{"compound": "Ta3Pd6Hg2", "space_group": "Immm", "method": "r2SCAN+rVV10", "magnetic moment [μB per atom]": 0.00}
{"compound": "tetragonal Ca₂HfO₄", "space_group": "P4₁22", "method": "DFT-r2SCAN", "magnetic moment [μB per atom]": 0.00}
{"compound": "Si4O7S2", "space_group": "C2", "method": "DFT-r2SCAN", "magnetic moment [μB per atom]": 0.00}
{"compound": "Ti12Co13ZnAl33", "space_group": "P4/mmm", "method": "DFT-r2SCAN", "magnetic moment [μB per atom]": 0.00}
{"compound": "PdZrO4", "space_group": "P2/c", "method": "DFT-r2SCAN", "magnetic moment [μB per atom]": 0.00}
{"compound": "monoclinic BeSc₂GeS₆", "space_group": "P2₁/c", "method": "DFT-r2SCAN", "magnetic moment [μB per atom]": 0.00}
{"compound": "monoclinic Cu₂BeSiSe₂S₂", "space_group": "Pc", "method": "DFT-HSE06", "magnetic moment [μB per atom]": 0.00}
{"compound": "orthorhombic Sc₂Te₃", "space_group": "Immm", "method": "r2SCAN+rVV10", "magnetic moment [μB per atom]": 0.00}
{"compound": "trigonal Ni₃ZnGa₂", "space_group": "P-3m1", "method": "DFT-r2SCAN", "magnetic moment [μB per atom]": 0.00}
{"compound": "orthorhombic Bi₃PtGe₂O₁₁", "space_group": "P222", "method": "DFT-r2SCAN", "magnetic moment [μB per atom]": 0.00}
{"compound": "tetragonal Al₂CO", "space_group": "I-42d", "method": "DFT-r2SCAN", "magnetic moment [μB per atom]": 0.00}
{"compound": "Ca(O2)2", "space_group": "I4/mmm", "method": "DFT-r2SCAN", "magnetic moment [μB per atom]": 0.40}